Computed values

When C9H11NO4S (space group P21) is calculated with r²SCAN+rVV10, the E_f is -0.3 eV per atom.

When triclinic TiYbF6 (space group P-1) is calculated with r²SCAN+U, the E_f is -3.9 eV per atom.

When monoclinic W2MgBa3O9 (space group C2) is calculated with r²SCAN+U, the E_f is -2.9 eV per atom.

We ran r2SCAN meta-GGA on monoclinic Co6BP (space group C2) and found that its E_f is -0.2 eV per atom.

When monoclinic LiNaTeS3 (space group P21/m) is calculated with r2SCAN meta-GGA, the E_f is -0.7 eV per atom.

When Sc5AuGa4 (space group P4/mmm) is calculated with r2SCAN meta-GGA, the E_f is -0.7 eV per atom.

When Zr2NiIr (space group Pmn21) is calculated with r2SCAN meta-GGA, the E_f is -0.7 eV per atom.

We ran r2SCAN meta-GGA on orthorhombic ZrYS3 (space group Pnma) and found that its E_f is -2.1 eV per atom.